Calculated properties

[WC] HfTiN2 in Pmmn, (010) surface, t_film = 8.7 Å (remark: doubtful: it includes the strain energy of another functional's geometry): surface energy = 1.74 J/m²
[DFT (PBEsol)] HfAuAg in P4/nmm, (100) surface, t_film = 10.3 Å (remark: doubtful): density of states within about 0.2 eV of the Fermi level = 0.518 states/eV per atom
[DFT (PBEsol)] CaAg2Ge2 in I4/mmm, (100) surface, t_film = 6.4 Å: surface energy = 1.02 J/m²
[DFT (PBEsol)] HfNb5C4 in P-1, neutral Nb interstitial, 30-atom cell (remark: doubtful: it relaxed to a cell whose proportions differ from the given one's by over 8%): density of states within about 0.4 eV of the Fermi level = 0.415 states/eV per atom
[PET-OMat-S (machine-learned potential)] Nb4V2Mo3 in P-3m1 (remark: without LO-TO splitting): highest zone-center phonon = 245 cm⁻¹
[MS2] K2BaBiH in P2/m, La atom occupying a Ba lattice site, 1 out of 6 (remark: doubtful: it includes the strain energy of another functional's geometry): substitution energy = 0.93 eV
[DFT (r2SCAN)] BaMgCu2 in P63/mmc: formation energy = -0.03 eV per atom
[DFT (LDA)] LaRhSb2 in P4/nmm: density of states within about 0.2 eV of the Fermi level = 0.781 states/eV per atom
[DFT (r2SCAN)] La3Ag2Zn in P4/mmm: density of states within about 0.2 eV of the Fermi level = 0.860 states/eV per atom
[MACE-MPA-0 (machine-learned potential)] TiNbGe in P-62m: elastic constant C44 = 122.6 GPa, Poisson's ratio (Hill average) = 0.277, longitudinal speed of sound in a polycrystal = 6.559 km/s, transverse speed of sound in a polycrystal = 3.644 km/s, elastic Debye temperature = 476.9 K
[DFT (PBEsol)] barium nickelate (BaNiO3) in P63mc, Sc atom occupying a Ba lattice site, 1 out of 6: lattice constant a = 5.518 Å, lattice constant c = 4.831 Å, change in volume per atom = -1.647 %
[rVV10] niobium disulphide (NbS2) in P-6m2, sheet, 3L: cleavage energy = 0.46 J/m²
[DFT (r2SCAN)] NbIr in P4/mmm, Sc atom occupying a Nb lattice site, 1 out of 16: density of states within about 0.4 eV of the Fermi level = 0.795 states/eV per atom
[DFT (r2SCAN)] AuZn5 in P-62m, (10-10) surface, t_film = 12.4 Å: surface energy = 1.00 J/m²
[hybrid DFT (HSE06)] Mn3TeO8 in C2/m, neutral O vacancy (site 2 of 3), 36-atom simulation cell, with respect to the elemental phases (remark: not the ground state; doubtful: it includes the strain energy of another functional's geometry): formation energy = 3.03 eV
[SevenNet-l3i5 (machine-learned potential)] Nb5Au in Cmmm: formation energy = 0.00 eV per atom